We ran optB88-vdW//rev-vdW-DF2 on HN(CH3)2 adsorbed on Al/Sc-terminated Al3Sc(111) (remark: the same calculation in rev-vdW-DF2 missed its lab check on binding energies) and found that its harmonic free energy of adsorption at 10 Pa (200 °C) is 0.07 eV, its harmonic free energy of adsorption at 10 Pa (300 °C) is 0.31 eV and its harmonic free energy of adsorption at 10 Pa (400 °C) is 0.55 eV. When Ru(C2H5)Cp(CO)2 adsorbed on Ru(10-11) is calculated with r²SCAN+rVV10//rev-vdW-DF2 (remark: the same calculation in rev-vdW-DF2 missed its lab check on binding energies; some starts fell apart, so it may be short-lived), the harmonic free energy of adsorption at 10 Pa (200 °C) is -2.39 eV, the harmonic free energy of adsorption at 10 Pa (300 °C) is -2.07 eV and the harmonic free energy of adsorption at 10 Pa (400 °C) is -1.74 eV. We ran optB88-vdW//rev-vdW-DF2 on WO3 on the (110) surface of tungsten (remark: the same calculation in rev-vdW-DF2 missed its lab check on binding energies) and found that its harmonic free energy of adsorption at 10 Pa (200 °C) is -4.66 eV, its harmonic free energy of adsorption at 10 Pa (300 °C) is -4.39 eV and its harmonic free energy of adsorption at 10 Pa (400 °C) is -4.12 eV. When BHCl2 on the (110) surface of molybdenum is calculated with r²SCAN+rVV10//rev-vdW-DF2 (remark: the same calculation in rev-vdW-DF2 missed its lab check on binding energies), the harmonic free energy of adsorption at 10 Pa (200 °C) is -1.35 eV, the harmonic free energy of adsorption at 10 Pa (300 °C) is -1.09 eV and the harmonic free energy of adsorption at 10 Pa (400 °C) is -0.83 eV. When AlBr* on Al-terminated Al3Ti(110) is calculated with RPBE//rev-vdW-DF2 (remark: the same calculation in rev-vdW-DF2 missed its lab check on binding energies), the harmonic free energy of adsorption at 10 Pa (200 °C) is -0.60 eV, the harmonic free energy of adsorption at 10 Pa (300 °C) is -0.36 eV and the harmonic free energy of adsorption at 10 Pa (400 °C) is -0.13 eV. When adsorbed cyclo-C(CHCH3)CHCHCHCH on the (211) surface of rhodium is calculated with optB88-vdW//rev-vdW-DF2 (remark: the same calculation in rev-vdW-DF2 missed its lab check on binding energies), the harmonic free energy of adsorption at 10 Pa (200 °C) is -2.12 eV, the harmonic free energy of adsorption at 10 Pa (300 °C) is -1.82 eV and the harmonic free energy of adsorption at 10 Pa (400 °C) is -1.53 eV. We ran rev-vdW-DF2 on CH3CH2CH2CH3 on the (0001) surface of cobalt (remark: this method missed its lab check on binding energies) and found that its harmonic free energy of adsorption at 10 Pa (200 °C) is 0.67 eV, its harmonic free energy of adsorption at 10 Pa (300 °C) is 0.89 eV and its harmonic free energy of adsorption at 10 Pa (400 °C) is 1.12 eV. When CpH adsorbed on Al-terminated Al3Ta(110) is calculated with optB88-vdW//rev-vdW-DF2 (remark: the same calculation in rev-vdW-DF2 missed its lab check on binding energies), the harmonic free energy of adsorption at 10 Pa (200 °C) is 0.35 eV, the harmonic free energy of adsorption at 10 Pa (300 °C) is 0.61 eV and the harmonic free energy of adsorption at 10 Pa (400 °C) is 0.88 eV. When HN(CH3)2* on Si-terminated TaSi2(10-12) is calculated with optB88-vdW//rev-vdW-DF2 (remark: the same calculation in rev-vdW-DF2 missed its lab check on binding energies), the harmonic free energy of adsorption at 10 Pa (200 °C) is 0.08 eV, the harmonic free energy of adsorption at 10 Pa (300 °C) is 0.33 eV and the harmonic free energy of adsorption at 10 Pa (400 °C) is 0.58 eV. We ran rev-vdW-DF2 on adsorbed SiO on silicon-terminated MoSi2(10-11) (hexagonal polymorph) (remark: this method missed its lab check on binding energies) and found that its harmonic free energy of adsorption at 10 Pa (200 °C) is -1.47 eV, its harmonic free energy of adsorption at 10 Pa (300 °C) is -1.22 eV and its harmonic free energy of adsorption at 10 Pa (400 °C) is -0.98 eV. When CH2NH on the Hf/N-terminated (100) surface of HfN is calculated with optB88-vdW//rev-vdW-DF2 (remark: the same calculation in rev-vdW-DF2 missed its lab check on binding energies), the harmonic free energy of adsorption at 10 Pa (200 °C) is -0.91 eV, the harmonic free energy of adsorption at 10 Pa (300 °C) is -0.65 eV and the harmonic free energy of adsorption at 10 Pa (400 °C) is -0.40 eV. When SiF3I* on Si-terminated NiSi2(111) is calculated with optB88-vdW//rev-vdW-DF2 (remark: the same calculation in rev-vdW-DF2 missed its lab check on binding energies), the harmonic free energy of adsorption at 10 Pa (200 °C) is 0.79 eV, the harmonic free energy of adsorption at 10 Pa (300 °C) is 1.03 eV and the harmonic free energy of adsorption at 10 Pa (400 °C) is 1.27 eV. When SiH4* on Si-terminated CoSi2(111) is calculated with r²SCAN+rVV10//rev-vdW-DF2 (remark: the same calculation in rev-vdW-DF2 missed its lab check on binding energies; an adsorbed state has a lower form, perhaps behind a barrier), the harmonic free energy of adsorption at 10 Pa (200 °C) is 0.72 eV, the harmonic free energy of adsorption at 10 Pa (300 °C) is 0.90 eV and the harmonic free energy of adsorption at 10 Pa (400 °C) is 1.08 eV. When the Mo2N(001) slab (β phase, Mo/N termination) with CH3NH2 adsorbed is calculated with optB88-vdW//rev-vdW-DF2 (remark: the same calculation in rev-vdW-DF2 missed its lab check on binding energies), the harmonic free energy of adsorption at 10 Pa (200 °C) is -0.24 eV, the harmonic free energy of adsorption at 10 Pa (300 °C) is 0.01 eV and the harmonic free energy of adsorption at 10 Pa (400 °C) is 0.26 eV. When HF on the Al/Rh-terminated (110) surface of RhAl is calculated with r²SCAN+rVV10//rev-vdW-DF2 (remark: the same calculation in rev-vdW-DF2 missed its lab check on binding energies), the harmonic free energy of adsorption at 10 Pa (200 °C) is 0.64 eV, the harmonic free energy of adsorption at 10 Pa (300 °C) is 0.82 eV and the harmonic free energy of adsorption at 10 Pa (400 °C) is 1.00 eV. We ran rev-vdW-DF2 on SiH3N(CH3)2/IrSi(011), Si-terminated, axes b < a < c (remark: this method missed its lab check on binding energies; a pose with a barely broken bond is lower; some starts fell apart, so it may be short-lived) and found that its harmonic free energy of adsorption at 10 Pa (200 °C) is -0.10 eV, its harmonic free energy of adsorption at 10 Pa (300 °C) is 0.17 eV and its harmonic free energy of adsorption at 10 Pa (400 °C) is 0.44 eV. We ran RPBE//rev-vdW-DF2 on Al(CH3)ClF on the Al/Ir-terminated (110) surface of IrAl (remark: the same calculation in rev-vdW-DF2 missed its lab check on binding energies) and found that its harmonic free energy of adsorption at 10 Pa (200 °C) is 0.23 eV, its harmonic free energy of adsorption at 10 Pa (300 °C) is 0.51 eV and its harmonic free energy of adsorption at 10 Pa (400 °C) is 0.79 eV. When SiCl3I adsorbed on Si-terminated HfSi(210) (axes b < c < a) is calculated with RPBE//rev-vdW-DF2 (remark: the same calculation in rev-vdW-DF2 missed its lab check on binding energies; an adsorbate has partly split), the harmonic free energy of adsorption at 10 Pa (200 °C) is 0.50 eV, the harmonic free energy of adsorption at 10 Pa (300 °C) is 0.76 eV and the harmonic free energy of adsorption at 10 Pa (400 °C) is 1.01 eV. When Ni(acac)2 adsorbed on Al/Ni-terminated NiAl(110) (acac: acetylacetonate) is calculated with optB88-vdW//rev-vdW-DF2 (remark: the same calculation in rev-vdW-DF2 missed its lab check on binding energies), the harmonic free energy of adsorption at 10 Pa (200 °C) is -0.69 eV, the harmonic free energy of adsorption at 10 Pa (300 °C) is -0.41 eV and the harmonic free energy of adsorption at 10 Pa (400 °C) is -0.13 eV. When SiF3CH3 on the Ni/Si-terminated (111) surface of NiSi is calculated with r²SCAN+rVV10//rev-vdW-DF2 (remark: the same calculation in rev-vdW-DF2 missed its lab check on binding energies), the harmonic free energy of adsorption at 10 Pa (200 °C) is 0.78 eV, the harmonic free energy of adsorption at 10 Pa (300 °C) is 1.00 eV and the harmonic free energy of adsorption at 10 Pa (400 °C) is 1.21 eV. We ran optB88-vdW//rev-vdW-DF2 on WO2Cl2(ads) on Si-terminated WSi2(112), tetragonal phase (remark: the same calculation in rev-vdW-DF2 missed its lab check on binding energies) and found that its harmonic free energy of adsorption at 10 Pa (200 °C) is -1.54 eV, its harmonic free energy of adsorption at 10 Pa (300 °C) is -1.26 eV and its harmonic free energy of adsorption at 10 Pa (400 °C) is -0.97 eV. We ran r²SCAN+rVV10//rev-vdW-DF2 on SiCl3CH3 on the Co/Si-terminated (100) surface of CoSi (remark: the same calculation in rev-vdW-DF2 missed its lab check on binding energies; an adsorbed state has a lower form, perhaps behind a barrier; the slab's lower magnetic state isn't used) and found that its harmonic free energy of adsorption at 10 Pa (200 °C) is 0.45 eV, its harmonic free energy of adsorption at 10 Pa (300 °C) is 0.70 eV and its harmonic free energy of adsorption at 10 Pa (400 °C) is 0.94 eV. When SiO* on Al-terminated RuAl(100) is calculated with rev-vdW-DF2 (remark: this method missed its lab check on binding energies), the harmonic free energy of adsorption at 10 Pa (200 °C) is -1.27 eV, the harmonic free energy of adsorption at 10 Pa (300 °C) is -1.02 eV and the harmonic free energy of adsorption at 10 Pa (400 °C) is -0.77 eV. We ran r²SCAN+rVV10//rev-vdW-DF2 on AlClI2 on the Al/Co-terminated (110) surface of CoAl (remark: the same calculation in rev-vdW-DF2 missed its lab check on binding energies; an adsorbate has partly split; some starts fell apart, so it may be short-lived; the slab's lower magnetic state isn't used) and found that its harmonic free energy of adsorption at 10 Pa (200 °C) is -2.50 eV, its harmonic free energy of adsorption at 10 Pa (300 °C) is -2.22 eV and its harmonic free energy of adsorption at 10 Pa (400 °C) is -1.95 eV.